CsAcSSe (space group R3m, no. 160), (11-20) surface plane, 8.9 Å thick film by sX-LDA → ionization potential 4.62 eV
ordered PtS0.6Se1.2Te0.2 (space group P3m1, no. 156), neutral native S interstitial (S(i)), 45-site supercell by r²SCAN+rVV10 → electronic density of states near the Fermi level (within about 0.4 eV) 0.220 states/eV per atom